Computed values

## Si6C5Ge in Pm, P substituting for C (site 5 of 5), 10% P
DFT (LDA) results
near-Fermi-level density of states (DOS, window half-width ≈ 0.4 eV): 0.120 states/eV per atom